First-principles data

With PBE+D3, we obtain for a freestanding sheet of ordered InSe0.5S0.5 (remark: doubtful) a CBM depth below vacuum of 4.59 eV.